Calculations on Mn on Si's site in 4H-SiC (P63mc) (4H polytype, charge -2, spin 5/2, on the hexagonal site of Si, about C3v symmetry, nucleus: C with 4 Si at 1.87 to 1.91 Å, 4.79 Å from the atom with the most spin, mean of 3 alike) with HSE06 yield a smallest-magnitude principal component of the carbon-13 HFC tensor of 0.98 MHz, an intermediate-magnitude principal value of the ¹³C hyperfine tensor of 1.00 MHz, a largest-magnitude principal component of the carbon-13 HFC tensor of 1.65 MHz and a core spin-polarisation contribution to the ¹³C Fermi contact term of -0.03 MHz.